Q: What does r²SCAN give for Mn₂Fe₇Si₃ (manganese iron silicide) in P2₁/m?
A: The largest atom-resolved magnetic moment is 2.93 μ_B, the μ0M is 1.88 T, the magnitude of the spin polarization at the Fermi level is 19 % and the energetic preference for ferromagnetism over the lowest-lying alternative ordering is 24 meV per magnetic atom.

Q: What does HSE give for LiNbO3-type lead nickelate?
A: The largest atom-resolved magnetic moment is 1.69 μ_B, the μ0M is 0.00 T and the energetic preference for ferromagnetism over the lowest-lying alternative ordering is -35 meV per magnetic atom.

Q: What does r²SCAN give for NaAcMnWO6 in Pc?
A: The largest atom-resolved magnetic moment is 4.08 μ_B, the μ0M is 0.00 T and the energetic preference for ferromagnetism over the lowest-lying alternative ordering is -21 meV per magnetic atom.

Q: What does HSE give for MnGa₃O₆ (manganese gallium oxide) in P1̄?
A: The largest atom-resolved magnetic moment is 3.32 μ_B, the μ0M is 0.00 T and the energetic preference for ferromagnetism over the lowest-lying alternative ordering is -17 meV per magnetic atom.

Task: estimate the r²SCAN result for GdScS₃ (gadolinium scandium sulfide) in Pnma (remark: the magnetic order is undecided).
Answer: largest atom-resolved magnetic moment 6.97 μ_B, μ0M 0.00 T and energetic preference for ferromagnetism over the lowest-lying alternative ordering 0.0 meV per magnetic atom

Q: What does r²SCAN give for Sc₃Mn₄Fe₁₄In₄Sn₁₄ in Amm2?
A: The largest atom-resolved magnetic moment is 3.43 μ_B and the energetic preference for ferromagnetism over the lowest-lying alternative ordering is -6 meV per magnetic atom.

Q: What does r²SCAN give for Mn3VN4 in Pm-3m?
A: The largest atom-resolved magnetic moment is 3.30 μ_B, the μ0M is 0.31 T, the magnitude of the spin polarization at the Fermi level is 46 % and the energetic preference for ferromagnetism over the lowest-lying alternative ordering is -102 meV per magnetic atom.

Q: What does r²SCAN give for copper iron sulfide (CuFeS₂) in I4̄2d?
A: The largest atom-resolved magnetic moment is 3.37 μ_B, the μ0M is 0.00 T and the energetic preference for ferromagnetism over the lowest-lying alternative ordering is -391 meV per magnetic atom.
As measured, it has an ordered moment of 3.85 μB (for Fe).